Calculated properties

formula & symmetry & case & functional & remark & result \\
\hline
α-cristobalite SiO$_2$(101) surface with 4.9 single silanol groups per nm² & - & band of the bend of SiH bonded to two N and O (mixed with the torsion of OH bonded to Si; the lower in wavenumber of 2 such; one mode per cell) at the reacting site after the step Hf-O-H* + SiH(NMe2)3 → Hf-O-SiH(NMe2)2* + HNMe2 (earlier: HfCl4 binds at O-H and loses Cl as HCl, then H2O replaces the grafted group's Cl with OH, releasing HCl (three times)), 1.6 nm² cell & r2SCAN+rVV10 & such values missed their lab check in r2SCAN+rVV10; the product may have lower forms & band position (harmonic approximation) 799 cm^-1 \\
fluorinated bixbyite Y2O3(111), with 3.1 F per nm² & - & reaction YI* + 2 F* → Y vacancy + YF2I(g) at a top Y atom (originally bonded to 3 O and 3 F), 1.94 nm² cell & RPBE//r2SCAN+rVV10 & not checked against measurements; a state may be metastable & etch product desorption energy 5.81 eV \\
6-atom Zn nucleus on a Cu(111) substrate & - & lowest form found, unreacted with the surface & r2SCAN+rVV10 & this method missed its lab check; a larger cell may hold a lower, longer shape & E$_b$ = [n E$_{adatom}$/slab − E$_{cluster}$/slab − (n − 1) E$_{slab}$]/n 0.16 eV; reaction energy for cluster(N) → cluster(N−1) + isolated adatom, all adsorbed 0.38 eV; formation energy per atom with respect to bulk metal 0.00 eV; E$_b$ = (E$_{slab}$ + n E$_{atom}$ − E$_{cluster}$/slab)/n 1.68 eV; reaction energy for dissociation into adsorbed fragments of 4 and 2 atoms 0.71 eV; reaction energy for dissociation into adsorbed fragments of 3 and 3 atoms 0.43 eV \\
GaN & - & (F$_{N}$–Fe$_{Ga}$) defect complex, charge +2, spin 5/2, about Cs symmetry, nucleus: Ga with 4 N at 1.94 to 1.95 Å, 3.23 Å from the atom with the most spin & PBEsol on HSE06 geometries & - & ⁶⁹Ga quadrupolar coupling constant C$_Q$ -6.30 MHz; N↑ − N↓ in the atom's Voronoi cell 0.019 electrons \\
single ruthenium adatom supported on monolayer HfSe$_2$ in the 1T phase & - & - & r2SCAN+rVV10 & - & distance to the closest Se atom at the transition state for the easiest surface hop 2.38 Å; saddle-point height over the outermost atom of the clean surface, lowest-energy hopping path 0.10 Å; q$_{Bader}$(TS), lowest-barrier hop -0.16 e; abs(m$_s$) of the adatom from Hirshfeld partitioning, saddle point of the lowest-barrier hop 0.00 μ_B \\
AlN & - & (S$_{N}$–Va$_{Al}$) defect complex, net spin 3 μB at charge +1 and 2 μB at charge 0 & r2SCAN meta-GGA & the spin is unsure; such barriers missed their lab check, and real ones can be far lower & activation barrier for capture of a hole at charge 0, Marcus model 0.09 eV \\
HfZrO4 & Pc & Mg on Hf's site, polar orthorhombic phase, Hf and Zr in alternate (001) planes, charge -1, C1 symmetry, atom: the defect's Mg, with 7 O as neighbours & HSE06 at r2SCAN's lattice & - & highest single-atom vibrational wavenumber with all other atoms frozen 335 cm^-1 \\
amorphous Ga-Zn oxide (Ga:Zn = 1:2) & - & O atom (bonded to 3 Zn at 1.91 to 1.95 Å), defect-free, quenched sample 4 & r2SCAN meta-GGA & such values missed their lab check; a learned potential made the glass & ¹⁷O quadrupolar coupling constant C_Q 2.57 MHz; EFG tensor asymmetry 0.53 \\
reaction Ru(CH3)Cp(CO)2* → RuCp(CO)2* + CH3* on Ru(0001) precovered with 7.5 CO per nm² & - & 1.59 nm² cell & rev-vdW-DF2 & this method missed its lab check on clean surfaces' barriers & intrinsic activation energy of the surface step, from the adsorbed reactant 0.49 eV; TS energy vs. gas-phase reactant -2.05 eV; change in transition-state energy from the clean surface, with both energies relative to the gas 0.34 eV \\
clean (110) surface of tungsten & - & Se atom (bonded to 4 W of the surface) of reacted H2Se (split into Se (on W) and 2 × H (on W)), coverage 0.88 per nm² & r2SCAN ΔSCF on r2SCAN+rVV10 geometries & its lab check passed, but had no case like this; its calibration, in a metal, may not carry over; other products may be lower & Se 3d5/2 BE (vs. E$_F$, one-point calibration to experiment) 54.36 eV \\
zircon-type HfSiO$_4$ & - & (Al$_{Si}$–Ti$_{Hf}$) defect complex, charge +1, spin 1, about C1 symmetry, nucleus: O with 1 Si at 1.65 Å, 1 Hf at 2.18 Å and 1 Ti at 2.29 Å, 4.03 Å from the atom with the most spin & DD-PBE0 on HSE06 geometries & the sign means little, as η is near 1 & nuclear quadrupole coupling constant of ¹⁷O 3.99 MHz \\
amorphous 2:1:3 indium-gallium-zinc oxide & - & Zn atom (bonded to 4 O; 3.21 Å from the defect) at two interstitial H from a split H2 (charge 0; as one H on metal and a hydroxyl; the metals nearest to either H are Zn at 1.7 Å, Zn at 1.8 Å, Zn at 2.2 Å, In at 2.6 Å and In at 2.8 Å) & LAK on r2SCAN geometries & such values missed their lab check; a learned potential made the glass & ⁶⁷Zn NQCC (C_Q) 19.3 MHz \\
restructured form of adsorbate-free C54-TiSi$_2$(001) after adsorbing 7.7 I per nm² & - & 1.57 nm² cell & rev-vdW-DF2//r2SCAN+rVV10 & a rebuilt layer, which a real surface needn't reach & electron work function 5.10 eV; work-function difference, modified minus unmodified surface 0.52 eV \\
Si-H/NH-terminated β-Si$_3$N$_4$(0001) at 6.0 and 6.0 nm⁻² respectively & - & etch step (*N)2(*NH)SiH + HF(g) → (*N)2(*NH)SiF + H2(g) (HF replacing H), 1.50 nm² cell & r2SCAN+rVV10 & - & final-state length of the newly formed Si–F bond 1.61 Å \\
CH$_3$ on the Si-terminated IrSi(011) surface (axes b < a < c) with a precoverage of 7.6 Si per nm² & - & 1.57 nm² cell & rev-vdW-DF2 & - & net Bader charge of the adsorbate -0.64 e; change in work function due to adsorption -0.19 eV; top harmonic vibrational frequency of the adsorbed species 3031 cm^-1 \\
GaAs & - & (B$_{Ga}$–Va$_{Ga}$) defect complex, charge 0, spin 3/2, about Cs symmetry & DD-PBE0 on HSE06 geometries & the ground state is unsure & total arsenic spin population 2.55 electrons; total boron spin population 0.02 electrons; total gallium spin population 0.43 electrons \\
adsorbate-free cubic-phase TaN(100) with structural distortion & - & Cl atom (bonded to Ta, and to Ta of the surface; one of 4 alike) of intact adsorbed TaCl5, coverage 0.65 per nm² & RPBE ΔSCF on r2SCAN+rVV10 geometries & its lab check passed, but had no case like this; the thin slab distorts; the surface is metastable, as it has a lower form; the slab is probably too thin, so it may be 0.4 eV off & Cl 2p3/2 BE (vs. E$_F$, one-point calibration to experiment) 199.43 eV \\
amorphous In-Ga-Zn oxide (In:Ga:Zn = 3:2:1) & - & O atom (bonded to 1 In, 1 Ga and 1 Zn; 3.97 Å from the defect) at interstitial H (charge -1; as a hydroxyl; nearest metals Ga at 2.5 Å, In at 2.6 Å, Zn at 2.6 Å, Zn at 3.0 Å and In at 3.1 Å) & r2SCAN meta-GGA & not checked against measurements; a learned potential made the glass; it may ionize in a larger cell; metals trap two of the electrons, and in HSE06 such forms are almost never as stable as charge +1; includes a lasting rearrangement of the glass; without the cell's charged background, about 0.2 eV higher per unit of positive charge; with the core hole its sign may differ & O 1s XPS binding energy shift (initial-state approximation) referenced to the mean of all O sites in the defect-free film 0.10 eV; defect-induced initial-state shift in the O 1s binding energy of the same atom 0.01 eV \\
bare monoclinic ZrO2(001) & - & ordered monolayer of the phosphonic acid C4H11O3P (R-PO(OH)2 → RPO3H* + H*, R = butyl, H* on a surface anion), 3.73 molecules per nm², 1 per cell & BEEF-vdW on rev-vdW-DF2 geometries & not checked against measurements; the surface may rebuild to a lower form & reaction energy per molecule relative to the uncoated surface and gas-phase molecules (negative = favorable) -2.57 eV \\
SiO$_2$ on strained Si$_{0.75}$Ge$_{0.25}$(110) lattice-matched in plane to Si & - & O atom (bonded to 2 Si at 1.62 Å with an angle of 138°; 2.2 Å from the defect's centre; 1.8 Å into the amorphous SiO2 from the interface) at a Si dangling bond (backed by two O and one Si) with added Cl (charge 0; 1.8 Å into the amorphous SiO2 from the interface) in a stack & HSE06 ΔSCF & atoms' shifts narrowly missed their lab check; one small model of the interface & O 1s BE shift (reference: mean peak position inside the amorphous SiO$_2$, defect absent) -0.43 eV \\
H outdiffusion at Rh(211) (stepped surface) & - & 1.4 H atoms/nm², from its most stable site up to 2.15 Å deep to that on the surface, no tunneling & rev-vdW-DF2 + harmonic transition-state theory & this method missed its lab check & log10 k (k in s⁻¹) at 200 °C 11.4; log10 k (k in s⁻¹) at 300 °C 11.7; log10 k (k in s⁻¹) at 400 °C 11.9 \\
SiH$_2$I$_2$* → SiH$_2$I* + I* on the Si-terminated tetragonal MoSi$_2$(112) surface with 2.4 (CH$_3$)$_3$CN/nm² preadsorbed & - & 1.65 nm² cell & RPBE//rev-vdW-DF2 & the clean surface's cell may differ in width & change in transition-state energy from the clean surface, with both energies relative to the gas 1.37 eV \\
reaction Mo(CH2CHCH2)Cp(CO)2* + O* → Mo(CH2CHCH2)(CO)2* + cyclo[CH(O)CHCHCHCH]* on Mo(321) & - & - & harmonic transition-state theory on r2SCAN+rVV10//rev-vdW-DF2 & the same calculation in rev-vdW-DF2 missed its lab check on barriers; an adsorbate's ring lies on the surface, and has nearly left its metal; the barrier may be far too high, as the path may not begin at the reactant's lowest pose; only an estimate, as no saddle converged & log10 of the forward rate constant in s⁻¹ at 200 °C, per site at unit coverages -15.3; log10 of the forward rate constant in s⁻¹ at 300 °C, per site at unit coverages -10.4; log10 of the forward rate constant in s⁻¹ at 400 °C, per site at unit coverages -6.9 \\
diffusion of the Mo vacancy along the coincidence interface of tetragonal MoSi2(110) with two sheets of graphene & - & matched at 4:13 surface cells, rotated by 13.9°, graphene strained by 2.1% and 1.8% & r2SCAN+rVV10 & the same calculation in r2SCAN missed its lab check; an idealized interface & point-defect segregation energy from bulk MoSi$_2$ (negative if exothermic) -2.22 eV \\